DFT results

compound & system & functional & remark & result \\
\hline
amorphous InGaZnO_x (In/Ga/Zn molar ratio 2/3/1) & O atom (bonded to 1 In and 2 Ga at 1.85 to 2.22 Å), melt-quench model no. 6, without defects & r2SCAN with semicore states & such values missed their lab check; a learned potential made the glass & NQCC C_Q for ¹⁷O -4.86 MHz \\
amorphous In-Ga oxide (In:Ga = 2:1) & O atom (bonded to 4 In at 2.18 to 2.38 Å), defect-free, quenched sample 4 & LAK on r2SCAN geometries & such values missed their lab check; a learned potential made the glass & NQCC C_Q for ¹⁷O -2.85 MHz \\
amorphous-phase Ga$_{2}$O$_{3}$ & O atom (bonded to 3 Ga at 1.82 to 1.94 Å), melt-quench model no. 7, without defects & r2SCAN with semicore states & such values missed their lab check; a learned potential made the glass & NQCC C_Q for ¹⁷O 5.30 MHz \\
amorphous InGaO_x (In/Ga = 1/1) & O atom (bonded to 1 In and 2 Ga; 1.96 Å from the defect) at interstitial H (charge +1; as a hydroxyl; nearest metals In at 2.5 Å, In at 2.6 Å, In at 2.7 Å, Ga at 2.8 Å and Ga at 2.8 Å) & LAK on r2SCAN geometries & such values missed their lab check; a learned potential made the glass; includes a lasting rearrangement of the glass & NQCC C_Q for ¹⁷O 4.17 MHz \\
amorphous GaZnO_x (Ga/Zn = 2/1) & O atom (bonded to 2 Ga and 1 Zn at 1.88 to 1.90 Å), melt-quench model no. 5, without defects & r2SCAN with semicore states & such values missed their lab check; a learned potential made the glass & NQCC C_Q for ¹⁷O 5.19 MHz \\
amorphous In-Ga oxide (In:Ga = 1:5) & O atom (bonded to 3 Ga; 2.75 Å from the defect) at interstitial H (charge -1; as H on metal; nearest metals Ga at 1.5 Å, Ga at 2.2 Å, Ga at 2.6 Å, Ga at 3.2 Å and Ga at 3.3 Å) & r²SCAN & such values missed their lab check; a learned potential made the glass; usually not the lowest form at this charge & NQCC C_Q for ¹⁷O 2.91 MHz; asymmetry η$_{Q}$ of the quadrupole coupling tensor 0.50 \\
a-InGaZnO$_{4}$ (low density, 5.53 g/cc) & O atom (neighbours Ga at 1.81 Å (which has 4 O), Ga at 1.83 Å (4 O), In at 2.26 Å (3 O); 2.77 Å from the defect) at an O vacancy with one H 2.5 Å away (charge -1; as H on metal; the missing O was bonded to 4 In; the metals nearest to the vacant site are In at 1.9 Å, In at 2.0 Å, In at 2.5 Å, In at 2.7 Å and Ga at 3.6 Å) & HSE06 on r2SCAN geometries & such values missed their lab check; a learned potential made the glass; metals trap two of the electrons, and in HSE06 such forms are almost never as stable as charge +1; includes a lasting rearrangement of the glass & NQCC C_Q for ¹⁷O 5.93 MHz; asymmetry η$_{Q}$ of the quadrupole coupling tensor 0.42 \\
amorphous InGaZnO_x (In/Ga/Zn molar ratio 2/1/2) & O atom (bonded to 1 In, 1 Ga and 2 Zn; 2.74 Å from the defect) at an O vacancy holding one H (charge -1; as H on metal; the missing O was bonded to 1 Ga and 3 Zn; nearest metals Zn at 1.7 Å, Ga at 2.1 Å, Zn at 2.5 Å, Zn at 2.8 Å and In at 2.8 Å) & HSE06 on r2SCAN geometries & such values missed their lab check; a learned potential made the glass; it may ionize in a larger cell; metals trap two of the electrons, and in HSE06 such forms are almost never as stable as charge +1 & NQCC C_Q for ¹⁷O 2.62 MHz \\
amorphous In-Zn oxide (In:Zn = 2:1) & O atom (neighbours Zn at 2.01 Å (which has 4 O), In at 2.03 Å (4 O), In at 2.17 Å (6 O), In at 2.23 Å (6 O); 3.92 Å from the defect) at an O vacancy (charge +2; the missing O was bonded to 3 In and 1 Zn; nearest metals In at 2.3 Å, Zn at 2.4 Å, In at 2.7 Å, In at 2.8 Å and In at 3.0 Å) & HSE06 on r2SCAN geometries & such values missed their lab check; a learned potential made the glass; includes a lasting rearrangement of the glass & NQCC C_Q for ¹⁷O -3.40 MHz; asymmetry η$_{Q}$ of the quadrupole coupling tensor 0.18 \\
amorphous InZnO_x (In/Zn = 1/1) & O atom (bonded to 1 In and 3 Zn; 2.93 Å from the defect) at an O vacancy holding one H (charge +1; as H on metal; the missing O was bonded to 1 In and 3 Zn; nearest metals Zn at 2.0 Å, In at 2.2 Å, Zn at 2.3 Å, In at 3.0 Å and Zn at 3.1 Å) & HSE06 on r2SCAN geometries & such values missed their lab check; a learned potential made the glass; includes a lasting rearrangement of the glass & NQCC C_Q for ¹⁷O -1.57 MHz \\
amorphous InGaZnO_x (In/Ga/Zn molar ratio 4/2/3) & O atom (bonded to 3 In and 1 Zn; 3.01 Å from the defect) at an O vacancy with one H 3.4 Å away (charge -1; as H on metal; the missing O was bonded to 1 In, 1 Ga and 2 Zn; the metals nearest to the vacant site are In at 1.4 Å, In at 2.1 Å, In at 2.1 Å, Zn at 3.0 Å and Ga at 3.4 Å) & HSE06 on r2SCAN geometries & such values missed their lab check; a learned potential made the glass; metals trap two of the electrons, and in HSE06 such forms are almost never as stable as charge +1 & NQCC C_Q for ¹⁷O 2.09 MHz \\
amorphous InGaZnO_x (In/Ga/Zn molar ratio 1/4/1) & O atom (bonded to 3 Ga; 3.58 Å from the defect) at interstitial H (charge -1; as a hydroxyl; nearest metals Ga at 2.5 Å, Zn at 2.7 Å, In at 2.7 Å, Ga at 3.0 Å and In at 3.0 Å) & LAK on r2SCAN geometries & such values missed their lab check; a learned potential made the glass; it may ionize in a larger cell; metals trap two of the electrons, and in HSE06 such forms are almost never as stable as charge +1; includes a lasting rearrangement of the glass & NQCC C_Q for ¹⁷O 5.41 MHz \\
amorphous In-Ga-Zn oxide (In:Ga:Zn = 1:3:6) & O atom (bonded to 1 Ga and 2 Zn; 3.36 Å from the defect) at an O vacancy holding one H (charge -1; as H on metal; the missing O was bonded to 1 Ga and 3 Zn; nearest metals Zn at 1.9 Å, Zn at 2.0 Å, Ga at 2.1 Å, Zn at 2.7 Å and Ga at 2.8 Å) & r²SCAN & such values missed their lab check; a learned potential made the glass; metals trap two of the electrons, and in HSE06 such forms are almost never as stable as charge +1 & NQCC C_Q for ¹⁷O 4.84 MHz; asymmetry η$_{Q}$ of the quadrupole coupling tensor 0.10 \\
amorphous Ga-Zn oxide (Ga:Zn = 1:1) & O atom (bonded to 3 Ga; 3.12 Å from the defect) at an O vacancy holding one H (charge -1; as H on metal; the missing O was bonded to 2 Ga and 1 Zn; nearest metals Zn at 1.7 Å, Ga at 1.9 Å, Zn at 2.5 Å, Zn at 3.0 Å and Ga at 3.1 Å) & r²SCAN & such values missed their lab check; a learned potential made the glass; metals trap two of the electrons; includes a lasting rearrangement of the glass & NQCC C_Q for ¹⁷O 4.74 MHz; asymmetry η$_{Q}$ of the quadrupole coupling tensor 0.27 \\
amorphous In-Ga-Zn oxide (In:Ga:Zn = 3:2:1) & O atom (bonded to 1 In and 2 Ga at 1.84 to 2.07 Å), defect-free, quenched sample 8 & LAK on r2SCAN geometries & such values missed their lab check; a learned potential made the glass & NQCC C_Q for ¹⁷O 4.52 MHz \\
amorphous In-Ga oxide (In:Ga = 1:2) & O atom (bonded to 1 In and 2 Ga; 3.69 Å from the defect) at interstitial H (charge -1; as a hydroxyl; nearest metals Ga at 2.3 Å, Ga at 2.4 Å, Ga at 2.6 Å, Ga at 3.0 Å and In at 3.3 Å) & HSE06 on r2SCAN geometries & such values missed their lab check; a learned potential made the glass; metals trap two of the electrons, and in HSE06 such forms are almost never as stable as charge +1 & NQCC C_Q for ¹⁷O 4.99 MHz \\